[r²SCAN+rVV10] BaSeF (space group C2/m): mean force-constant self-term for Ba = 93 N/m, mean force-constant self-term for Se = 100 N/m, mean force-constant self-term for F = 56 N/m
[r²SCAN+U] CrAlInF6 (space group C2): mean force-constant self-term for In = 27 N/m, mean force-constant self-term for Al = 375 N/m, mean force-constant self-term for Cr = 221 N/m, mean force-constant self-term for F = 127 N/m